First-principles data

We ran rVV10 on a freestanding sheet of monoclinic HfSn2PtSe8 (Cm, #8) (2 layers thick) and found that its EA is 5.30 eV.
We ran HSE06 on the point defect Re_Mn in a sheet of MgMn2O8 (substitution level 1/6) (remark: doubtful) and found that its EA is 6.37 eV.